formula & symmetry & functional & theoretical energy band gap [eV] \\
\hline
Ag$_{2}$Cu$_{3}$ & P4/mmm & r²SCAN+SOC & 0.00 \\